{"compound": "orthorhombic Fe6MoTi5", "space_group": "Immm, no. 71", "method": "v2-sregTM", "total magnetic moment per atom [μB per atom]": 0.12}
{"compound": "NiCo4Ge2", "space_group": "R-3m", "method": "BEEF-vdW", "total magnetic moment per atom [μB per atom]": 0.30}
{"compound": "B2 CoFe", "system": "+1.6% uniaxial strain along [001], other dimensions held", "method": "r²SCAN", "total magnetic moment per atom [μB per atom]": 2.42, "observed": "unstrained CoFe (ordered CsCl type, Pm-3m): saturation moment per atom 2.5 μB (298 K, atomically ordered, approximate value)"}
{"compound": "trigonal Fe2Se6Sr", "space_group": "P-31m, no. 162", "method": "r²SCAN", "total magnetic moment per atom [μB per atom]": 0.56}
{"compound": "hexagonal Al3MnNi2Y3", "space_group": "P-62m, no. 189", "system": "spins parallel", "method": "WC", "total magnetic moment per atom [μB per atom]": 0.32}
{"compound": "NpIr2Ge2", "space_group": "I4/mmm", "method": "HSE", "total magnetic moment per atom [μB per atom]": 0.83}
{"compound": "Fe6In2SnPb3", "space_group": "Imm2", "system": "at 6 GPa", "method": "optB86b-vdW", "remark": "not the ground state", "total magnetic moment per atom [μB per atom]": 0.93}
{"compound": "ilmenite-type MnGeO3", "space_group": "R-3", "system": "-1% biaxial strain in the (0001) plane", "method": "r2SCAN+rVV10", "total magnetic moment per atom [μB per atom]": 0.00}
{"compound": "AlB2-type MnB2", "space_group": "P6/mmm", "method": "DFT-LDA", "remark": "not the ground state", "total magnetic moment per atom [μB per atom]": 0.54, "observed": "saturation moment per atom 0.19 μB (per Mn atom, corrected for Mn3B4 impurity)"}
{"compound": "Y3FeMg5", "space_group": "P-62m", "system": "on the lattice of Y3FeIn5", "method": "HSE", "total magnetic moment per atom [μB per atom]": 0.38}
{"compound": "orthorhombic Co2IrMo2Pt3", "space_group": "Pmm2, no. 25", "method": "v2-sregTM", "total magnetic moment per atom [μB per atom]": 0.55}
{"compound": "monoclinic NiPd5", "space_group": "C2/m, no. 12", "system": "on the lattice of PtPd5", "method": "GGA-PBEsol", "total magnetic moment per atom [μB per atom]": 0.46}
{"compound": "orthorhombic CoInNiSb", "space_group": "Pmma, no. 51", "system": "+3% biaxial strain in the (100) plane, other dimensions held", "method": "HSE", "remark": "doubtful: the cells may be in different spin or electronic states, so their differences needn't come from the stated change", "total magnetic moment per atom [μB per atom]": 0.39}
{"compound": "orthorhombic Au3F7Fe", "space_group": "Cmmm, no. 65", "method": "HSE", "total magnetic moment per atom [μB per atom]": 0.36}
{"compound": "orthorhombic Co3IrNi", "space_group": "Imm2, no. 44", "system": "-2% biaxial strain in the (010) plane", "method": "SOGGA", "total magnetic moment per atom [μB per atom]": 0.00}
{"compound": "tetragonal Al3Cu6NbTi2", "space_group": "P4/mmm, no. 123", "method": "HSE", "total magnetic moment per atom [μB per atom]": 0.19}